Simulation summary

| compound | space group | system | theory | remark | result | lab value |
|---|---|---|---|---|---|---|
| TaAg₃ | Pm-3m | - | MACE-MPA-0 (machine-learned potential) | - | longitudinal wave velocity of the polycrystalline aggregate 3.726 km s⁻¹; aggregate shear-wave velocity VS 1.694 km s⁻¹; θD from elastic constants 216.4 K | - |
| BaTiV₂O₈ | I-4m2 | external pressure of 6 GPa | hybrid DFT (HSE06) | - | calculated direct gap Eg,dir 3.072 eV | - |
| Au₂CoAl | P3m1 | external pressure of 2.5 GPa | PET-OMat-S (machine-learned potential) | - | volume 15.2 Å³/atom | - |
| MnP-type iron arsenide | - | - | DFT (PBE) | - | maximum site-projected spin moment 1.149 μ_B | ordered moment 0.5 μB (MnP type, for Fe, double-helical magnetic order) |
| Ag2LiCl2Br | P3m1 | +3% biaxial strain in the (0001) plane | PET-MAD-S 1.6+D3(BJ) (machine-learned potential) | - | E(ε) − E(0) 4.694 meV atom⁻¹; direction-averaged in-plane stress σip (positive for tension) 1.158 GPa | - |
| Hg₆SSe₅ | P3m1 | at the lattice parameters of Cd₆SSe₅ | HSEsol | - | calculated VBM–CBM gap 0.00 eV | - |
| Bi₂S₃ (bismuth sulfide) | - | 2D form, both in-plane lattice constants changed by +2% | PBEsol+D3(BJ) | - | harmonic mean of the directional hole effective masses 1.321 m₀; E(ε) − E(0) 5.005 meV atom⁻¹; mean normal membrane stress (tension positive) 1.099 N/m | - |
| GeScSbTe₄ | - | 2D form | DFT (PBE) | - | electron band mass 0.42 m₀ | - |
| SrCoSO2 | P4/mmm | - | DFT (PBE) | - | magnetic moment 0.00 μB per atom | - |
| InSc5N6 | Cm | - | DFT (PBE) | - | electron band mass 0.55 m₀ | - |
| CSi₇ | Cm | - | GFN1-xTB (tight binding) | - | average DOS within approximately ±0.2 eV of the Fermi level 0.036 states/eV per atom | - |
| InSb₃Se₃Te₃ | Cm | - | PBE+D3(BJ) | doubtful | average DOS within approximately ±0.2 eV of the Fermi level 0.039 states/eV per atom | - |
| Y₂SiWO₈ | I-4 | +0.5% uniaxial strain parallel to [001] | HSE06@PBE | - | calculated direct gap Eg,dir 4.876 eV | - |
| CaTiO₂I₂ | P4mm | external pressure of 2 GPa | PBE+D3(BJ) | - | volume 19.6 Å³/atom | - |
| TiRuO₄ | Cmmm | (100) in-plane biaxial strain of +3% | DFT (PBE) | - | average DOS within approximately ±0.2 eV of the Fermi level 0.635 states/eV per atom; spin polarization around the Fermi energy -49.00 %; maximum site-projected spin moment 0.877 μ_B; E(ε) − E(0) 30.99 meV atom⁻¹; direction-averaged in-plane stress σip (positive for tension) 14.18 GPa | - |
| NaAg₂NbS₄ | I-42m | - | SevenNet-l3i5 (machine-learned potential) | - | single-crystal elastic constant C44 11.70 GPa | - |